DFT results

compound, system, theory, remark, log10 of the forward rate constant from the adsorbed state (s⁻¹) at 250 °C
amorphous SiO2 with 4.1×10¹⁴ OH/cm², "reaction O-H* + Ru(EtCp)2 → O-Ru(EtCp)* + EtCpH (Ru(EtCp)2 = bis(ethylcyclopentadienyl)ruthenium) at a full inhibitor layer of CF3COOH (bound by CF3COOH + OH* → C2O2F3* + H2O; 3.4 per nm²), 1.45 nm² cell, gas at 10 Pa", transition-state theory on HSE06-D3(BJ)//r²SCAN+rVV10, "not checked against measurements; a higher saddle may lie on the way; crowded by its periodic images; from a constrained structure, not a true saddle; one patch of a glass that a learned potential made; the slab has a lower form; with estimated vibrations", -27.9